RuO2 in P4_2/mnm, sulfur interstitial migration, top of the 3D migration barrier, 3-fold O-coordinated S, host Ru off-lattice by r2SCAN meta-GGA (remark: run without spin, though r2SCAN would give the crystal moments) -> shortest sulfur-oxygen distance 1.55 Å, S offset from the closest perfect-lattice Ru position (a vacancy) 0.86 Å, S jump distance 1.01 Å